Simulation summary

## R-3m RbErO2(10-14) on F-43m InP(110)
r²SCAN+rVV10 results
ideal work of separation: 0.570 J/m2
minimum interfacial distance: 2.11 Å
interface dipole barrier: -2.12 eV

## C2/m Nb2Se(100) on Pnma LaInO3(100)
r²SCAN+rVV10 with HSE06 band edges results
remark: this method failed a lab check: a barrier's change between two metals on one substrate
electron barrier height: 1.11 eV
hole barrier height: 3.24 eV

## Hg0.6875Cd0.0625Mg0.25S0.875Se0.125/ZnSe0.5S0.5 heterojunction, pseudomorphic on GaAs(001)
HSE06+SOC results
CBM of ZnSe0.5S0.5 relative to Hg0.6875Cd0.0625Mg0.25S0.875Se0.125: 1.45 eV
VBM of Hg0.6875Cd0.0625Mg0.25S0.875Se0.125 relative to ZnSe0.5S0.5: 0.0123 eV
computed Eg(Hg0.6875Cd0.0625Mg0.25S0.875Se0.125): 1.13 eV
computed Eg(ZnS0.5Se0.5): 2.60 eV

## P3121 B2O3 (01-11) on Cmc21 BaMgF4 (010)
r²SCAN+rVV10 results
ideal work of separation: 0.469 J/m2
minimum interfacial distance: 1.51 Å
interface dipole barrier: 0.987 eV

## 1L-WSeTe/1L-PtO2
HSE06 with r²SCAN's spin-orbit shift results
remark: unreliable, as it has next to no gap
computed Eg(PtO2): 3.43 eV
computed Eg(WSeTe): 1.49 eV

## P-4m2 Ga2AsP(100) [zincblende (110)] on P4mm BaTiO3(110)
r²SCAN+rVV10 with HSE06 band edges results
VBM of Ga2AsP relative to BaTiO3: 3.33 eV
CBM of Ga2AsP relative to BaTiO3: 1.80 eV

## P63/mmc CuScO2(11-20) on Fd-3m Si(100), fit 3
r²SCAN+rVV10 with HSE06 band edges results
VBM of CuScO2 relative to Si: -1.88 eV
CBM of CuScO2 relative to Si: 0.653 eV

## Fm-3m TaN (100) on Fm-3m ScN (100)
r²SCAN+rVV10 results
minimum interfacial distance: 2.17 Å
interface dipole barrier: 0.141 eV